DFT results

crystal	case	method	remark	core-level C 1s binding-energy shift (relative to C bonded to 2 H and 2 C in gaseous BuPO3H2, 1.52 and 1.53 Å from its heavy neighbours) [eV]	initial-state part of the C 1s shift (relative to C bonded to 2 H and 2 C in gaseous BuPO3H2, 1.52 and 1.53 Å from its heavy neighbours) [eV]	final-state (screening) part of the C 1s shift (relative to C bonded to 2 H and 2 C in gaseous BuPO3H2, 1.52 and 1.53 Å from its heavy neighbours) [eV]
hydroxylated α-cristobalite SiO2(101) (single silanols, 4.9 OH/nm²)	C atom (in a molecule with no bond to the surface; bonded to 2 H and 2 C; C-C 1.53 Å) of intact adsorbed BuPO3H2, coverage 0.61 per nm²	r²SCAN ΔSCF on r²SCAN+rVV10 geometries	not checked against measurements	-0.10	0.37	-0.47